Task: estimate the RPBE//r2SCAN+rVV10 result for the etch step (*Ge)3Ge(OH) + H2O(g) → (*Ge)2Ge(OH)2 + *GeH (H2O breaking the Ge-Ge back bond) on H-terminated Ge(111) (one H per surface Ge atom) (simulation cell of 1.25 nm²) (remark: not checked against measurements).
Answer: adsorption energy before reaction (negative if bound) -0.10 eV and reaction energy (from the separated reactants to the product) 1.17 eV

Task: estimate the DFT (r2SCAN) result for a tellurium-vacancy complex (VSi–TeSi) in silicon (Si) (energetically preferred configuration in each charge state).
Answer: lowest principal value of the elastic dipole (positive if it expands the crystal) (charge -1, Fermi level at the valence band top) -8.8 eV, middle principal value of the elastic dipole (positive if it expands the crystal) (charge -1, Fermi level at the valence band top) -4.3 eV and highest principal value of the elastic dipole (positive if it expands the crystal) (charge -1, Fermi level at the valence band top) 0.2 eV

Q: What does DD-RSH-CAM give for K on Mg's site in MgZn7Se8 [F-43m] (an ordered alloy) (remark: a charge may not be stable; this method missed its lab check)?
A: The transition level above valence band (+3/+1) is 0.10 eV, the transition level below conduction band (+3/+1) is 3.10 eV, the transition level above valence band (+1/0) is 0.92 eV, the transition level below conduction band (+1/0) is 2.28 eV, the transition level above valence band (0/-1) is 0.98 eV and the transition level below conduction band (0/-1) is 2.22 eV.

Q: What does PBEsol ΔSCF on r2SCAN+rVV10 geometries give for a surface O atom (bonded to H and Zn; accepting an H bond from O; 0.6 Å above the adsorbate-free surface's top heavy atom) beside the adsorbed product of the step O-H* + ZrCp(NMe2)3 → O-Zr(C5H5)(NMe2)2* + HNMe2 on hydroxylated wurtzite ZnO(0001) with a bridging OH density of 5.6 × 10¹⁴ cm⁻² (adsorption density 0.92 nm⁻²) (remark: its lab check passed, but had no case like this; the slab has an unscreened polarization field; the slab's own field lowers the top's lines by roughly 0.2 eV against the substrate's; the product may have lower forms)?
A: The core-level O 1s binding energy (from the vacuum level of the adsorbate-free surface, calibrated to one measured line) is 533.87 eV and the core-level O 1s binding-energy shift (relative to the substrate's own line) is 0.34 eV.

Task: estimate the DFT (r2SCAN) result for an In atom (bonded to 5 O; 3.47 Å from the defect) at an O vacancy (charge +2; the missing O was bonded to 4 In; nearest metals In at 2.5 Å, In at 2.6 Å, In at 2.7 Å, In at 2.8 Å and Ga at 2.9 Å) in non-crystalline In-Ga oxide of metal composition In:Ga = 3:1 (remark: such values missed their lab check, which had only other elements; a learned potential made the glass).
Answer: quadrupole coupling C_Q of ¹¹⁵In -144 MHz and field-gradient asymmetry η 0.27

Q: What does DFT (r2SCAN) give for a titanium-for-indium substitution adjacent to a carbon-for-oxygen substitution (TiIn–CO) in bixbyite indium(III) oxide [Ia-3] (charge +2, C1 symmetry, atom: the defect's C, with 1 O, 1 Ti and 2 In as neighbours)?
A: The on-site force constant (stiffest axis, with all other atoms held) is 29.1 eV/Å², the on-site force constant (middle axis, with all other atoms held) is 16.5 eV/Å² and the on-site force constant (softest axis, with all other atoms held) is 4.33 eV/Å².

Task: estimate the rev-vdW-DF2 result for the reaction N2H4* → 2 NH2* on Ru(0001) precovered with 1.3 hfac per nm² (1.59 nm² cell, hfac: hexafluoroacetylacetonate) (remark: this method missed its lab check on clean surfaces' barriers; any barrier to entering the layer is left out).
Answer: energy of the transition state relative to the gas-phase reactant -1.88 eV

Q: What does ωB97M-V/SMD//B3LYP-D4 give for the aqueous cleavage of the Si-O bond of Si(OH)2-O in the ring Si(OH)2O(SiH2O)2 (a cluster model of strained SiO2) by H3PO4 with H3O⁺ (3 further explicit waters, etchant at 1 mol/L, its parts already together, associative path) (remark: this method missed its lab check)?
A: The electronic energy of the product complex relative to the separated reactants is -54.0 kJ/mol.

Q: What does harmonic transition-state theory on rev-vdW-DF2 give for H2* + I* → HI* + H* on Al/Sc-terminated Al3Sc(111) with an I precoverage of 6.0 per nm² (in-plane cell area 1.16 nm²) (remark: this method missed its lab check on clean surfaces' barriers; the barrier may be too high, as the path starts above the reactants' lowest state)?
A: The log10 of the forward rate constant in s⁻¹ (200 °C, per site at unit coverages) is -1.6, the log10 of the forward rate constant in s⁻¹ (300 °C, per site at unit coverages) is 0.3, the log10 of the forward rate constant in s⁻¹ (400 °C, per site at unit coverages) is 1.6 and the log10 of the backward rate constant in s⁻¹ (300 °C, per site at unit coverages) is 8.4.

Task: estimate the r2SCAN+rVV10 result for a 3-atom Pt cluster on Mo(110), with half a layer of O in threefold hollows (2×1) (lowest form found, including any reaction with the surface) (remark: this method missed its lab check; may include a change of the surface itself; it reacts with the surface, and a lower structure may well be missing).
Answer: binding energy per atom against isolated adatoms (positive if bound) 0.45 eV

Q: What does transition-state theory on RPBE//r2SCAN+rVV10 give for the reaction O-GaEt2* + O3 → O-GaEt(CH2CH2-OOOH)* (oxidant's insertion; following O-H* + GaEt3 → O-GaEt2* + C2H6; the grafted Ga is bonded to one O and one OH of the surface) on α-cristobalite SiO2(101) with single silanols (one OH per surface Si) at 4.9 per nm² (A = 1.63 nm² per surface cell) (remark: not checked against measurements; a higher saddle may lie on the way; a lower path may exist; an electron probably moves on adsorption; one determinant describes ozone poorly; the surface has already gained unpaired spins)?
A: The log10 of the rate constant of crossing the barrier in s⁻¹ (from the adsorbed state, 100 °C) is 2.1, the log10 of the rate constant of crossing the barrier in s⁻¹ (from the adsorbed state, 200 °C) is 4.2, the log10 of the rate constant of crossing the barrier in s⁻¹ (from the adsorbed state, 300 °C) is 5.5 and the log10 of the rate constant of crossing the barrier in s⁻¹ (from the adsorbed state, 400 °C) is 6.4.

Task: estimate the rev-vdW-DF2 result for the reaction CCCHCHCC* → CCHCHCC* + C* on Rh(100).
Answer: C-C distance in the transition state (breaking bond) 1.92 Å, magnitude of the transition state's imaginary frequency (rigid slab) 358 cm-1, net Bader charge on the adsorbate in the transition state -1.02 e and zero-point correction to the forward barrier -0.08 eV

Q: What does LC-ωPBE-D3(BJ)/SMD//B3LYP-D4 give for the Zr-O bond-breaking step in wet etching of ZrO2 (modeled by the Zr(OH)3-OZr(OH)3 cluster) by liquid water (extra explicit H2O: 6, medium: pure water, reaction: hydrolysis) (remark: this method missed its lab check; the metal has fewer neighbors than in many solids, so may react far more easily than its film; the metal may hold too few waters; ωB97M-V's barriers on metals are below measured ones; forms with a further bridge, which can be much lower, were left out)?
A: The Gibbs energy barrier at 25 °C (largest rise from the reactants or any minimum reached first) is 42.8 kJ/mol and the log10 of the Eyring rate per bond in s⁻¹ (25 °C, in pure water) is 5.3.

Task: estimate the harmonic transition-state theory on optB88-vdW//rev-vdW-DF2 result for the reaction RhCl3* → RhCl2* + Cl* on Al/Rh-terminated RhAl(110) precovered with 5.9 Cl per nm² (1.01 nm² cell) (remark: the same calculation in rev-vdW-DF2 missed its lab check on clean surfaces' barriers; the saddle has no imaginary mode on a rigid slab; any barrier to entering the layer is left out; may be too fast, as any rise to the separated fragments isn't counted).
Answer: log10 of the reaction probability per collision from the gas (300 °C, if the layer doesn't block it) 0.0

Task: estimate the r2SCAN+rVV10 result for the reaction Se-Se + H2 → Se-H + H-Se of one molecule with one Se-Se bond in As2Se3 with an amorphous structure (at one 2.37 Å bond picked as typical, with the attacked Se bonded to 1 Se and 1 As, and the leaving Se to 1 Se and 1 As at an angle of 101° to the bond, with the molecule beside it, before it reacts) (remark: a learned potential made the glass).
Answer: Bader charge of the attacked Se -0.16 e, Bader charge of the leaving Se -0.16 e, Bader charge of the molecule's attacking H -0.01 e and Bader charge of the transferred H -0.01 e

Q: What does DFT (r2SCAN) give for Cu replacing Si at the coincidence-lattice interface between Ti(0001) and Si-terminated CoSi2(111) (1 solute per 0.86 nm², 7:12 surface unit cell match, twist angle 10.9°, Ti strain -2.2% and -2.2%) (remark: not checked against measurements; an idealized interface, with no sites tried inside the Ti; the partner has distorted; the host has moments that may be an artifact; the interface was relaxed in a higher electronic state; the conductor would break within itself first)?
A: The free-surface segregation energy from a substitutional site in bulk CoSi2 (negative if bound) (solute on the Ti fracture surface) is 0.07 eV.